| Formula | Symmetry | expt. | Functional | Energy of formation [eV/atom] |
|---|---|---|---|---|
| tetragonal GeIn2MgN4 | I-4 | - | r2SCAN | -0.38 |
| antiperovskite Mn3PdN | Pm-3m | - | r2SCAN | -0.55 |
| cubic Cs2F6Tl | Fm-3m | - | r2SCAN | -2.23 |
| triclinic Ni6Pt5 | P1 | - | r2SCAN | -0.09 |
| trigonal BaCoO2 | P3_121 | - | r2SCAN | -2.00 |
| orthorhombic O3TbV | - | - | r2SCAN+U | -3.30 |
| triclinic AsHO3 | P-1 | - | r2SCAN+rVV10 | -1.19 |
| monoclinic Cu2GeO3 | Cc | - | r2SCAN | -0.98 |
| orthorhombic Ni2O5Sr3 | Immm | - | r2SCAN | -2.25 |
| BaSeF | C2/m | - | r2SCAN+rVV10 | -2.95 |
| cubic N4ScZr3 | Pm-3m | - | PBEsol | -2.00 |
| triclinic Li2Mn3O7 | P-1 | - | r2SCAN | -2.13 |
| monoclinic N6ScTi5 | C2/m | - | r2SCAN | -1.98 |
| monoclinic Ca2IrO6Rh | C2/m | - | r2SCAN | -1.93 |
| Ti5GaSb3 | P63/mcm | - | r2SCAN | -0.62 |
| Cs2CrSe3 | Cmcm | - | r2SCAN | -1.08 |
| orthorhombic Mn3S4Se2 | Pbca | - | r2SCAN | -0.67 |
| orthorhombic BO3Sc | Cmcm | - | r2SCAN | -3.25 |
| monoclinic Na2O2Zn | P2_1/c | Na2O2Zn (phase not stated): formation enthalpy -188 kcal/mol (298 K) | r2SCAN | -1.54 |
| monoclinic GeO6Si2 | C2/c | - | r2SCAN | -2.58 |
| ZnAl2GeN4 | Pmn21 | - | r2SCAN | -0.98 |
| monoclinic H11N2O8PS | Pc | - | r2SCAN+rVV10 | -1.18 |
| K2LiBO3 | C2 | - | r2SCAN | -2.23 |
| orthorhombic GaMnV2 | Immm | - | r2SCAN | -0.25 |